{"compound": "C atom in an interstitial site at the Σ5 (310) symmetric tilt grain boundary with tilt axis [001] in L12 Al₃Sc", "system": "one solute atom per 1.06 nm²", "method": "RPBE", "remark": "not checked against measurements", "segregation energy for the energetically preferred site, interstitial solute in bulk Al₃Sc as reference (negative = stable segregation) [eV]": -0.75}